Simulation summary

ordered Na₀.₇₅Li₀.₂₅Ta₀.₅Nb₀.₅O₃ (Cm) / WC (remark: doubtful: it includes the strain energy of another functional's geometry) / mixing enthalpy with respect to Amm2 Li₂TaNbO₆ and Amm2 Na₂TaNbO₆: 2.103 meV per atom